Simulation summary

La₈RuRh₂Pd in P2/m by r²SCAN -> average partial charge on lanthanum by Bader partitioning 1.02 e, average partial charge on ruthenium by Bader partitioning -2.10 e, average partial charge on rhodium by Bader partitioning -2.05 e, average partial charge on palladium by Bader partitioning -1.92 e
AuSiTe in Pnma by r²SCAN+rVV10 -> average partial charge on gold by Bader partitioning -0.61 e, average partial charge on silicon by Bader partitioning 1.07 e, average partial charge on tellurium by Bader partitioning -0.45 e
Tl₃AsSeS₃ in P6₃ by r²SCAN+rVV10 -> average partial charge on thallium by Bader partitioning 0.57 e, average partial charge on arsenic by Bader partitioning 1.04 e, average partial charge on selenium by Bader partitioning -0.52 e, average partial charge on sulfur by Bader partitioning -0.75 e
copper chromium thiophosphate in P2₁/c by r²SCAN+rVV10 -> average partial charge on copper by Bader partitioning 0.56 e, average partial charge on chromium by Bader partitioning 1.40 e, average partial charge on phosphorus by Bader partitioning 1.20 e, average partial charge on sulfur by Bader partitioning -0.72 e
SrCaCu2Zn2 in P-3m1 by r²SCAN -> average partial charge on strontium by Bader partitioning 1.35 e, average partial charge on calcium by Bader partitioning 1.37 e, average partial charge on copper by Bader partitioning -0.83 e, average partial charge on zinc by Bader partitioning -0.54 e
BaPdP₂ in Cmcm by r²SCAN -> average partial charge on barium by Bader partitioning 1.31 e, average partial charge on palladium by Bader partitioning -0.21 e, average partial charge on phosphorus by Bader partitioning -0.55 e
SrNi₂Cu₃ in P6/mmm by r²SCAN -> average partial charge on strontium by Bader partitioning 1.31 e, average partial charge on nickel by Bader partitioning -0.30 e, average partial charge on copper by Bader partitioning -0.24 e
SnTe₃O₈ in Ia-3 by r²SCAN -> average partial charge on tin by Bader partitioning 2.67 e, average partial charge on tellurium by Bader partitioning 2.45 e, average partial charge on oxygen by Bader partitioning -1.25 e